Simulation summary

Task: estimate the r²SCAN result for Sn<sub>6</sub>PrLu (P4/mmm).
Answer: density of states within about 0.2 eV of the Fermi level 0.687 states/eV per atom, spin polarisation near the Fermi level 36.62 % and largest spin moment on one atom 2.183 μB

Task: estimate the LDA result for NbPI (P3m1).
Answer: density of states within about 0.2 eV of the Fermi level 1.003 states/eV per atom and mean Fermi velocity 3.005 10⁵ m/s

Task: estimate the PBE result for Ti2NbGe6 (C222).
Answer: density of states within about 0.2 eV of the Fermi level 0.353 states/eV per atom

Task: estimate the PBEsol result for InAg (P4/mmm) (+2% biaxial strain parallel to (110)).
Answer: density of states within about 0.2 eV of the Fermi level 0.334 states/eV per atom, mean Fermi velocity 12.35 10⁵ m/s, energy relative to the unstrained cell 3.565 meV/atom and mean in-plane stress, positive in tension 1.564 GPa

Task: estimate the PBE result for beta-brass (ZnCu) (Pm-3m).
Answer: density of states within about 0.2 eV of the Fermi level 0.253 states/eV per atom and mean Fermi velocity 13.45 10⁵ m/s

Q: What does PBEsol give for ilmenite (FeTiO<sub>3</sub>) (sheared by +2.25% between the [1-100] and [0001] axes)?
A: The density of states within about 0.2 eV of the Fermi level is 0.397 states/eV per atom, the spin polarisation near the Fermi level is -100 %, the largest spin moment on one atom is 3.540 μB, the energy relative to the unstrained cell is 0.824 meV/atom and the shear stress is 1.158 GPa.
Experimentally, unstrained FeTiO3 (ilmenite, R-3) has an ordered moment of 4 μB (for Fe).

Task: estimate the PBE result for Pd<sub>2</sub>LaGe<sub>2</sub> (I4/mmm) (+2% uniaxial deformation along [100]).
Answer: density of states within about 0.2 eV of the Fermi level 0.534 states/eV per atom, energy relative to the unstrained cell 2.399 meV/atom and uniaxial stress, positive in tension 2.086 GPa

Task: estimate the PBEsol result for AlCu<sub>3</sub>Ag<sub>4</sub> (Pmm2) (+2% biaxial strain parallel to (100)).
Answer: density of states within about 0.2 eV of the Fermi level 0.309 states/eV per atom, energy relative to the unstrained cell 6.020 meV/atom and mean in-plane stress, positive in tension 3.493 GPa

Q: What does PBEsol give for Ag5CuSn2 (Pm) (+1.12% shear strain between [001] and [010])?
A: The density of states within about 0.2 eV of the Fermi level is 0.262 states/eV per atom, the energy relative to the unstrained cell is 0.223 meV/atom and the shear stress is 0.381 GPa.

Task: estimate the PBEsol result for Ru<sub>2</sub>NbTi (P4/mmm) (+1% biaxial strain parallel to (001)).
Answer: density of states within about 0.2 eV of the Fermi level 0.909 states/eV per atom, mean Fermi velocity 3.438 10⁵ m/s, energy relative to the unstrained cell 2.003 meV/atom and mean in-plane stress, positive in tension 2.702 GPa

Task: estimate the PBE+D3(BJ) result for VMoS<sub>2</sub>Se<sub>2</sub> (P-6m2) (same cell size and shape as MoReS<sub>2</sub>Se<sub>2</sub>).
Answer: density of states within about 0.2 eV of the Fermi level 0.417 states/eV per atom, spin polarisation near the Fermi level -48.83 % and largest spin moment on one atom 0.675 μB

Task: estimate the PBEsol result for SnGe (P6<sub>3</sub>mc).
Answer: density of states within about 0.2 eV of the Fermi level 0.039 states/eV per atom

Task: estimate the PBE result for Ti<sub>2</sub>FeS<sub>4</sub> (C2/m) (+3% biaxial strain parallel to (001)) (remark: doubtful: the average over energy may be far from the value at the Fermi level itself, and can even change the other way).
Answer: density of states within about 0.2 eV of the Fermi level 0.573 states/eV per atom

Q: What does PBEsol give for PdTiZr<sub>2</sub>Si<sub>4</sub> (Pm) (+1.2% biaxial strain parallel to (010))?
A: The density of states within about 0.2 eV of the Fermi level is 0.625 states/eV per atom, the energy relative to the unstrained cell is 2.496 meV/atom and the mean in-plane stress, positive in tension is 2.248 GPa.

Q: What does LAK give for NbTi<sub>2</sub>Zr<sub>2</sub>N<sub>5</sub> (Immm) (-1.5% biaxial strain parallel to (100))?
A: The density of states within about 0.2 eV of the Fermi level is 0.404 states/eV per atom.

Task: estimate the PW91 result for PbSnBi2 (P3m1) (+1.5% biaxial strain in the (0001) plane, other dimensions held).
Answer: density of states within about 0.2 eV of the Fermi level 0.285 states/eV per atom

Task: estimate the PBEsol result for B2 AgSc.
Answer: density of states within about 0.2 eV of the Fermi level 0.833 states/eV per atom and mean Fermi velocity 4.472 10⁵ m/s

Q: What does BLYP give for TiNbSi<sub>2</sub> (Cmmm) (remark: doubtful)?
A: The density of states within about 0.2 eV of the Fermi level is 0.558 states/eV per atom.

Q: What does LDA give for SrPd2AsSb (I4mm)?
A: The density of states within about 0.2 eV of the Fermi level is 0.398 states/eV per atom.

Q: What does RPBE give for NbTaC<sub>2</sub> (R-3m)?
A: The density of states within about 0.2 eV of the Fermi level is 0.349 states/eV per atom and the mean Fermi velocity is 7.298 10⁵ m/s.

Q: What does r²SCAN give for VZnLi<sub>2</sub>O<sub>4</sub> (P-6m2) (remark: doubtful)?
A: The density of states within about 0.2 eV of the Fermi level is 0.081 states/eV per atom.

Task: estimate the PBEsol result for In<sub>5</sub>Hg (P-6m2).
Answer: density of states within about 0.2 eV of the Fermi level 0.428 states/eV per atom

Task: estimate the PBEsol result for FeRuBi<sub>2</sub>O<sub>6</sub> (R3) (+3% biaxial strain parallel to (0001)).
Answer: density of states within about 0.2 eV of the Fermi level 0.642 states/eV per atom, spin polarisation near the Fermi level 19.11 %, largest spin moment on one atom 3.616 μB, energy relative to the unstrained cell 16.38 meV/atom and mean in-plane stress, positive in tension 7.495 GPa

Q: What does r²SCAN give for Sn4GeSi3 (R3m) (-0.5% biaxial strain in the (0001) plane)?
A: The density of states within about 0.2 eV of the Fermi level is 0.172 states/eV per atom.